Simulation summary

* Fe$_{2}$AsP (space group Pmc2$_{1}$, No. 26): r2SCAN meta-GGA maximum magnetic moment on an individual atom 1.63 Bohr magnetons, net magnetization 0.00 T, modulus of the electron spin polarization P(E$_{F}$) 0.00 %, ferromagnetic stabilization energy relative to the lowest competing magnetic order -129 meV per magnetic atom